Calculated properties

Formula & Case & Functional & Remark & Energy relative to the wurtzite film [meV per formula unit] \\
\hline
h-BN-like GaN with 33.3% Sc substitution on the cation sublattice, layers constrained to be planar & Ga$_{32}$Sc$_{16}$N$_{48}$ SQS supercell, one configuration, coherent with wurtzite (0001) at 0% biaxial strain & DFT (PBEsol) & not checked against measurements & 300.1 \\